Crystal & Symmetry & Case & Theory & Mean distance to the nearest neighbour [Å] & Shortest distance from Te to its first shell of neighbours [Å] & Longest distance from Te to its first shell of neighbours [Å] \\
\hline
Cu$_{3}$PTe$_{4}$ & I$\bar{4}$2m & +2% (100) biaxial strain, out-of-plane dimension fixed & r²SCAN & 2.575 & 2.565 & 2.617 \\